Computed values

With LAK on r²SCAN geometries, we obtain for a Ga atom (bonded to 4 O; 2.33 Å from the defect) at an O vacancy with two H 4.0 and 5.8 Å away (charge +2; as one H on metal and a hydroxyl; the missing O was bonded to 3 Ga; the metals nearest to the vacant site are Ga at 2.1 Å, Ga at 2.2 Å, Ga at 2.6 Å, Ga at 2.8 Å and Ga at 3.0 Å) in amorphous In-Ga mixed oxide with a molar In-to-Ga ratio of 1:5 (remark: such values missed their lab check; a learned potential made the glass; includes a lasting rearrangement of the glass) a NQCC C_Q for Ga-71 of 27.0 MHz.

Calculations on a Ga atom (bonded to 6 O; 2.61 Å from the defect) at interstitial H (charge -1; as H on metal; nearest metals Ga at 1.6 Å, Ga at 2.3 Å, Ga at 2.6 Å, Ga at 3.0 Å and Ga at 3.2 Å) in amorphous Ga-Zn oxide (Ga:Zn = 5:1) with r2SCAN (remark: such values missed their lab check; a learned potential made the glass; usually not the lowest form at this charge) yield a NQCC C_Q for Ga-71 of 16.2 MHz and an EFG asymmetry parameter η of 0.36.

Calculations on a Ga atom (bonded to 4 O; 2.84 Å from the defect) at interstitial H (charge -1; as a hydroxyl; nearest metals Ga at 2.4 Å, Ga at 2.6 Å, Zn at 2.7 Å, Ga at 2.8 Å and In at 3.0 Å) in non-crystalline In–Ga–Zn oxide with [In]:[Ga]:[Zn] = 1:4:1 with LAK on r²SCAN geometries (remark: such values missed their lab check; a learned potential made the glass; it may ionize in a larger cell; metals trap two of the electrons, and in HSE06 such forms are almost never as stable as charge +1) yield a NQCC C_Q for Ga-71 of -7.5 MHz.

With r2SCAN, we obtain for a Ga atom (bonded to 5 O; 3.49 Å from the defect) at an O vacancy holding one H (charge +1; as H on metal; the missing O was bonded to 2 In and 1 Ga; nearest metals Ga at 1.7 Å, In at 2.1 Å, In at 2.3 Å, Ga at 3.4 Å and Ga at 3.5 Å) in amorphous In-Ga mixed oxide with a molar In-to-Ga ratio of 1:2 (remark: such values missed their lab check; a learned potential made the glass) a NQCC C_Q for Ga-71 of 24.5 MHz and an EFG asymmetry parameter η of 0.64.

With r2SCAN, we obtain for a Ga atom (bonded to 4 O; 3.94 Å from the defect) at interstitial H (charge +1; as a hydroxyl; nearest metals Ga at 2.5 Å, Ga at 2.6 Å, Ga at 2.7 Å, Zn at 2.9 Å and Ga at 2.9 Å) in amorphous Ga-Zn oxide (Ga:Zn = 2:1) (remark: such values missed their lab check; a learned potential made the glass; includes a lasting rearrangement of the glass) a NQCC C_Q for Ga-71 of -8.7 MHz and an EFG asymmetry parameter η of 0.83.

Calculations on a Ga atom (bonded to 5 O at 1.87 to 1.99 Å) in amorphous Ga2O3 (defect-free, quenched sample 8) with r2SCAN (remark: such values missed their lab check; a learned potential made the glass; the sign means little, as η is near 1) yield a NQCC C_Q for Ga-71 of 21.7 MHz and an EFG asymmetry parameter η of 0.96.